Simulation summary

Formula & Space group & System & Functional & Remark & Result \\
\hline
L12 LaTl3 & Pm-3m & Cd substituting for Tl, 1 in 24 & GGA-PBEsol & - & energy of substitution 0.24 eV \\
TiRuO4 & P-421m & - & AM05 & doubtful: it includes the strain energy of another functional's geometry & formation energy per atom -1.96 eV/atom \\
β-hafnium nitride bromide & - & 2D slab, 2 ML & LDA & - & E_vac − E_VBM 6.22 eV \\
ZrSSe & P63mc & - & r²SCAN+rVV10 & doubtful & average DOS within approximately ±0.4 eV of the Fermi level 0.155 states/eV per atom \\
Cu5 Ni1 & P2/m, monoclinic & (001) surface plane, d_slab = 18.7 Å & GGA-PBE & - & surface energy 1.33 J/m2 \\
TaS₂ (tantalum disulphide) & R3̄m, rhombohedral & - & vdW-DF2 & - & average DOS within approximately ±0.2 eV of the Fermi level 0.655 states/eV per atom; mean carrier speed at the Fermi energy 4.254 10⁵ m/s \\
La4CuNiO8 & Cmmm & - & r²SCAN & - & net magnetic moment μ 0.07 Bohr magnetons per atom \\
Ge2 Si5 & P1, triclinic & neutral V_Si (site 8 of 10), 28-atom supercell & GGA-PBEsol & - & mean outward displacement of first-shell atoms from the defect site -0.384 Å; largest host-atom relaxation distance 0.581 Å \\